Calculated properties

| compound | symmetry | functional | elastic Debye temperature [K] |
|---|---|---|---|
| L12-ordered CuPt₃ | - | EAM (force field) | 275.3 |
| HfZr2WO8 | P-4m2 | PET-OMat-S (machine-learned potential) | 498.9 |